First-principles data

CH₃C(C)C(CH₂)O* + O* -> CH₃C(C)C(CH)O* + OH* on Ru (0001) by optB88-vdW//rev-vdW-DF2 (remark: not checked against measurements) => reaction energy with each species adsorbed separately 0.84 eV